Computed values

| compound | system | functional | remark | shift of the vacuum level from the unmodified surface, relative to the potential deep in the slab [eV] |
|---|---|---|---|---|
| a rearranged form of bare monoclinic HfO2(001), after adsorbing 11.4 HF per nm² | 1.05 nm² cell | RPBE//r2SCAN+rVV10 | a rebuilt layer, which a real surface needn't reach | -0.98 |